DFT results

With r2SCAN+U, we obtain for Cu2Ti3O8 (C2/m) (remark: without scattering by spins) a κL along a at 300 K (BTE, r2SCAN+U) of 3.06 W/(m·K), a lattice thermal conductivity along the b axis at 300 K (BTE, r2SCAN+U) of 4.35 W/(m·K), a c-axis lattice thermal conductivity at 300 K from the Boltzmann transport equation with r2SCAN+U of 3.79 W/(m·K), a largest eigenvalue of κ_lat (r2SCAN+U, phonon BTE, T = 300 K) of 4.35 W/(m·K) and a κl,avg (300 K, isotopically pure, BTE, r²SCAN+U) of 3.78 W/(m·K). Calculations on ZnAl10O16 (R3m) with DFT (r2SCAN) yield an electronic contribution to the dielectric constant from r2SCAN of 3.04. With DFT (r2SCAN), we obtain for a (001)-oriented surface of RuAsTe (#14) a surface energy per unit area of 1.12 J m⁻². With r2SCAN with independent particles and HSE06's gap, where absorption reaches 1 per μm, we obtain for SiPN3 (P21) (remark: by direct transitions alone, 0.12 eV above the indirect gap) an absorption onset (α = 1 μm⁻¹) of 5.90 eV. With Boltzmann equation in the hybrid HSE06, we obtain for GeMoO4 (C2/m) (temperature: 300) (remark: without scattering by spins) a HSE06-BTE ⟨κl⟩ at 300 K of 28.85 W/(m·K), a smallest eigenvalue of κ_lat (HSE06, phonon BTE, T = 300 K) of 24.09 W/(m·K) and a lattice thermal conductivity anisotropy ratio κ_max/κ_min at 300 K (BTE, HSE06) of 1.32. Calculations on InLaSrO4 (#29) with DFT (r2SCAN) yield a lattice thermal conductivity along the most conductive direction at 300 K (BTE, r2SCAN) of 3.53 W/(m·K). With DFT (r2SCAN), we obtain for chalcopyrite AlAgS2 (temperature: 300) a lattice thermal conductivity along the most conductive direction at 300 K (BTE, r2SCAN) of 1.15 W/(m·K), a directionally averaged lattice thermal conductivity κl at 300 K for a monoisotopic composition (Peierls–Boltzmann equation, r2SCAN) of 1.13 W/(m·K), a four-phonon (4ph) share of scattering among the phonons responsible for heat transport at 300 K from the Peierls–Boltzmann equation in r2SCAN of 31.6 %, a phonon mean free path at which the normalized cumulative κL reaches 0.5 (BTE with r2SCAN, T = 300 K) of 5.4 nm, a κL along a at 300 K (BTE, r2SCAN) of 1.15 W/(m·K) and a lattice thermal conductivity along the b axis at 300 K (BTE, r2SCAN) of 1.15 W/(m·K). When Ga2O3 (C2/m) is measured, the thermal conductivity is 21 W/(m K) (β). With Boltzmann equation in r2SCAN, we obtain for beta-Ga2O3 (C2/m) an off-diagonal share of the lattice thermal conductivity at 300 K from r2SCAN Boltzmann transport of 1.76 %, a κL,max/κL,min (r2SCAN, 300 K) of 1.65, a minimum over directions of the r2SCAN lattice thermal conductivity (LTC) at 300 K of 13.47 W/(m·K), a mean fractional phonon linewidth ⟨Γ/ω⟩ at T = 300 K from r²SCAN of 1.3 % and an average lattice thermal conductivity at 300 K from the Boltzmann transport equation with r2SCAN of 17.50 W/(m·K). Calculations on Ga2BeO4 (#62) with r2SCAN+U yield a bulk modulus B of 220 GPa. Calculations on Re6La4O19 (#197) with DFT (r2SCAN) yield a mass density of 8.85 g/cm^3, a decomposition energy (negative if stable) of -11 meV/atom, a cohesive energy of 6.43 eV atom⁻¹ and a DOS(EF) of 0.09 per eV per atom. Calculations on Tl4SiS4 (#9) with hybrid DFT (HSE06) (remark: with a line 87% as strong at 388 cm⁻¹) yield a Raman shift of the strongest line from 150 to 450 cm⁻¹ calculated with HSE06 of 173 cm-1. Calculations on SnCdCuAgS4 (#82) with hybrid DFT (HSE06) yield a calculated energy gap of 1.19 eV.